Computed values

At the ωB97M-V//r²SCAN+rVV10 level, the reaction O-H* + Si(OEt)4 → O-Si(OEt)3* + EtOH (first ligand exchange) on hydroxylated monoclinic HfO<sub>2</sub>(-111) with 2.3 terminal and 2.3 bridging OH/nm² (1.31 nm² simulation cell) (remark: r2SCAN+rVV10 missed its lab check on barriers; the path ends above the lowest product, and the step's own rise may be far lower) shows a max(E<sub>j</sub> − E<sub>i</sub>) over all states i and later states j of the reaction path, including the desorbed state of 0.97 eV.

According to ωB97M-V/SMD//B3LYP-D4, the second intermediate in the aqueous cleavage of the Si-O bond of Si(NH2)(OH)2-OSiH3 (a cluster model of silicon oxynitride) by H3PO4 with H3O⁺ (3 further explicit waters, etchant at 1 mol/L, its parts already together, associative path; at this point: adduct) has a Wiberg bond index of the Si–O bond to the leaving group of 0.61, an IAO net charge q(Si) of the central atom of 1.82 e and a leaving-oxygen IAO charge of -1.04 e.

According to hybrid DFT (HSE06), Mg<sub>Hf</sub>–W<sub>Hf</sub> in HfZrO<sub>4</sub> (HZO) [Pc] (ordered alloy, ground-state structure in each charge state) (remark: the supercell may bias an open shell's anisotropy; not checked against measurements) has a minimum eigenvalue of the elastic dipole tensor P(q = -2), electron chemical potential at the VBM (positive for a defect that expands the host) of -4.8 eV, an intermediate principal value of the force dipole tensor (elastic dipole, positive for dilation of the crystal) in the -2 charge state, E<sub>F</sub> at the valence band top of 0.9 eV and a maximum eigenvalue of the elastic dipole tensor P<sub>ij</sub> for q = -2 and E<sub>F</sub> = E<sub>VBM</sub> (positive = expansive) of 2.6 eV.

According to DFT (r2SCAN), an O atom (bonded to 2 Ga and 1 Zn; 3.46 Å from the defect) at an O vacancy holding one H (charge +1; as H on metal; the missing O was bonded to 1 In, 2 Ga and 1 Zn; nearest metals Ga at 1.9 Å, In at 2.4 Å, Zn at 2.5 Å, Ga at 2.6 Å and Ga at 3.5 Å) in amorphous In-Ga-Zn oxide (In:Ga:Zn = 3:2:1) (remark: not checked against measurements; a learned potential made the glass; without the cell's charged background, about 0.2 eV higher per unit of positive charge; with the core hole its sign may differ) has an O 1s BE shift (initial state only) vs. mean O BE of the defect-free film of 0.51 eV and an initial-state chemical shift of the O 1s XPS binding energy from the same atom's defect-free value of 0.04 eV.

At the DD-PBE0 on HSE06 geometries level, the point defect Tc<sub>Si</sub> in β-silicon nitride (charge 0, spin 1/2, about Cs symmetry, nucleus: N with 2 Si at 1.70 to 1.72 Å and 1 Tc at 1.87 Å, 1.87 Å from the atom with the most spin) shows an isotropic hyperfine parameter A<sub>iso</sub> of ¹⁴N of -2.82 MHz, a ¹⁴N dipolar HFCC A<sub>dip</sub> (A∥ = A<sub>iso</sub> + 2A_dip) of -0.47 MHz, a C<sub>Q</sub>(¹⁴N) of 0.80 MHz and a Voronoi spin population of the atom of 0.001 electrons.

At the HSE06 on r²SCAN geometries level, an In atom (bonded to 6 O; 3.99 Å from the defect) at an O vacancy (charge 0; the missing O was bonded to 1 In, 2 Ga and 1 Zn; nearest metals In at 1.6 Å, Ga at 1.7 Å, Ga at 2.3 Å, Zn at 2.8 Å and Ga at 3.4 Å) in amorphous In-Ga-Zn oxide (In:Ga:Zn = 2:3:1) (remark: such values missed their lab check, which had only other elements; a learned potential made the glass; the sign means little, as η is near 1) shows a QCC C_Q for In-115 of 257 MHz.

According to optB86b-vdW on r²SCAN geometries, the point defect Si<sub>i</sub> in TaB<sub>2</sub> (tantalum diboride) [P6/mmm] (remark: not checked against measurements; it pushes an atom of B off its site) has a heat of solution of Si from bulk silicon of 7.76 eV.

At the r²SCAN on r²SCAN+rVV10 geometries level, a free-standing (-111) film of 6 cation layers cut from monoclinic (P21/c) ZrO2 (bare, doped with 1 Ta for Zr and 1 N for O per 44 Å² cell, dopants in the middle layers) (remark: not checked against measurements) shows a Ta substitution energy, monoclinic TaON in, monoclinic ZrO<sub>2</sub> out of 0.484 eV per Ta and an absolute value of the change in the vacuum potential jump on dopant incorporation of 0.12 eV.

According to DFT (r2SCAN), the point defect Nb<sub>Ti</sub> in Ti<sub>3</sub>SiC<sub>2</sub> (titanium silicon carbide) [P6<sub>3</sub>/mmc] (energetically preferred site among the inequivalent ones) has a q<sub>Bader</sub>(Nb) of 1.82 e, a Nb site moment, m(Nb) of 0 μ_B, a relaxation volume of 2.2 Å3 and a closest Nb-C contact of 2.21 angstrom.

At the hybrid DFT (HSE06) level, Zr_S point defect in suspended monolayer 2H-MoS<sub>2</sub> (remark: not checked against measurements) shows a zero-charge formation energy relative to hcp Zr and alpha-S of 2.05 eV.

At the r²SCAN-D4//ωB97X-D3(BJ) level, the gas-phase dissociative ionization e⁻ + MnCp(CO)(SMe2) → Mn(CO)(SMe2) + Cp⁺ + 2 e⁻ (remark: not checked against measurements) shows a thermochemical threshold at 0 K of 11.89 eV.

According to rev-vdW-DF2, AlH2(iPr-amd) adsorbed on Al/Cu-terminated θ-CuAl2(101) (iPr-amd: N,N'-diisopropylacetamidinate) has a ZPE change on adsorption of -0.01 eV, a q<sub>ads</sub> (Bader) of -0.18 e, an adsorption-induced work function change at a coverage of one adsorbate per 1.88 nm² of -0.93 eV and a highest harmonic wavenumber of the adsorbate of 3059 cm⁻¹.

According to hybrid DFT (HSE06), Mg<sub>C</sub>–Si<sub>C</sub> in cubic diamond (carbon) (charge +1, spin 1/2, about Cs symmetry, nucleus: C with 3 C at 1.47 to 1.66 Å and 1 Mg at 1.82 Å, 2.97 Å from the atom with the most spin, mean of 2 alike) (remark: probably depends on the cell's size) has an isotropic ¹³C hyperfine coupling constant of 7.88 MHz, a dipolar ¹³C hyperfine coupling constant T (A∥ = a<sub>iso</sub> + 2T) of 5.84 MHz, a Voronoi spin population of the atom of 0.045 electrons, a PAW-sphere s spin population of the atom of 0.002 electrons and a p-orbital spin population in the atom's PAW sphere of 0.030 electrons.

At the r²SCAN + one-dimensional multiphonon theory with HSE06 coupling level, Ca<sub>Al</sub>–V<sub>Al</sub> in wurtzite aluminum nitride [P6<sub>3</sub>mc] (net spin moment: 1 μB for charge -1, 2 μB for charge -2, metastable defect configuration for charge -2) (remark: the spin is unsure; a lower electronic state was found; the pair isn't bound at some charges; from an extrapolated curve; such values missed their lab check badly, and real capture can be far faster) shows a σ<sub>n</sub> (direct multiphonon, 300 K, q = -1) of 3.2e-16 cm².

At the TASK level, interstitial H near the interface of Si<sub>3</sub>N<sub>4</sub> with Al<sub>0.25</sub>Ga<sub>0.75</sub>N of either polarity (inside the a-Si<sub>3</sub>N<sub>4</sub> film, 0.1 Å from its boundary with nitrogen-face Al<sub>0.25</sub>Ga<sub>0.75</sub>N(000-1) (interface no. 2), bonding partners 1 N at net charge +1, 1 Si at net charge -1) (remark: one site in one model; includes a wider rearrangement of the stack; the H stays a proton, with its electrons on the stack's own atoms; its depth differs with its charge; the same calculation in HSE06 missed its lab check) shows an effective correlation energy U_eff at charge state 0 of -3.97 eV.

At the HSE06 on r²SCAN+rVV10 geometries level, rs-GaN with 12.5 cation% Ca and 12.5 cation% Ge (fully relaxed, single Ga<sub>36</sub>Ca<sub>6</sub>Ge<sub>6</sub>N<sub>48</sub> SQS) (remark: this method missed its lab check) shows a calculated VBM–CBM gap (counting any defect levels) of 2.23 eV.